L21 SnNi2Nb, In_Sn, substituted fraction x = 1/8 | DFT-PBEsol | D(E) averaged from about 0.4 eV below to about 0.4 eV above E_F: 0.659 states/eV per atom
La2Cu2O5 (space group Pbam), Cd substituting for Cu, 1 in 8 | DFT (LDA) | D(E) averaged from about 0.4 eV below to about 0.4 eV above E_F: 0.224 states/eV per atom
W3Si5C8 (space group Cm), neutral Si-on-C antisite (site 4 of 8), 32-atom cell | DFT-r2SCAN | D(E) averaged from about 0.4 eV below to about 0.4 eV above E_F: 0.201 states/eV per atom
Mg6Ga5N (space group R-3c), neutral Mg interstitial, 24-atom cell | DFT-PBEsol | D(E) averaged from about 0.4 eV below to about 0.4 eV above E_F: 0.314 states/eV per atom
Sn3GeSi10 (space group Cm, monoclinic), P_Si (site 9 of 10), substituted fraction x = 1/50 | r2SCAN+SOC | D(E) averaged from about 0.4 eV below to about 0.4 eV above E_F: 0.139 states/eV per atom
CsCl-type AlPd, Sn_Pd, x_Sn = 12.5% | DFT-HSE06 | D(E) averaged from about 0.4 eV below to about 0.4 eV above E_F: 0.192 states/eV per atom
AlCu3Ca2Ge4 (space group P-4m2, tetragonal), Ga_Ge (site 2 of 3), x_Ga = 5% | DFT-HSE06 | D(E) averaged from about 0.4 eV below to about 0.4 eV above E_F: 0.213 states/eV per atom
MnCrV4 (space group P4/mmm, tetragonal) | r2SCAN+rVV10 | D(E) averaged from about 0.4 eV below to about 0.4 eV above E_F: 0.847 states/eV per atom
Al2Cu3Ti (space group P63/mmc, hexagonal), neutral V_Ti, cell size N_atoms = 48 | DFT-HSE06 | D(E) averaged from about 0.4 eV below to about 0.4 eV above E_F: 0.360 states/eV per atom
monoclinic Nb6C5, Ta_Nb (site 1 of 2), substituted fraction x = 1/18 | DFT-PBEsol | D(E) averaged from about 0.4 eV below to about 0.4 eV above E_F: 0.340 states/eV per atom
CrW3B4 (space group P1, triclinic) | HSEsol+SOC | D(E) averaged from about 0.4 eV below to about 0.4 eV above E_F: 0.302 states/eV per atom
Co3Ru3WTi (space group P4mm, tetragonal) | BEEF-vdW | D(E) averaged from about 0.4 eV below to about 0.4 eV above E_F: 1.192 states/eV per atom
In4Ni4CaNa (space group P-1, triclinic) | AM05 | D(E) averaged from about 0.4 eV below to about 0.4 eV above E_F: 0.633 states/eV per atom
AlGa3N2As2 (space group Cm, monoclinic) | DFT-HSE06 | D(E) averaged from about 0.4 eV below to about 0.4 eV above E_F: 0.076 states/eV per atom
Zn2Au2LaBa (space group P-3m1, trigonal), Ga_Zn, x_Ga = 25% | LAK | D(E) averaged from about 0.4 eV below to about 0.4 eV above E_F: 0.686 states/eV per atom
B2 CoFe (space group Pm-3m), Au substituting for Co, 1 in 16 | DFT-PBEsol (remark: doubtful) | D(E) averaged from about 0.4 eV below to about 0.4 eV above E_F: 0.874 states/eV per atom